Mg6RhPt5 (No. 65), -1.5% uniaxial strain along [010]; r²SCAN; lattice constant a 4.303 Å; cell parameter along the b axis 12.79 Å; length of lattice vector c 6.628 Å; density 11.14 g/cc; mean distance to the closest neighbouring atom 2.689 Å; minimum first-shell distance around Mg 2.680 Å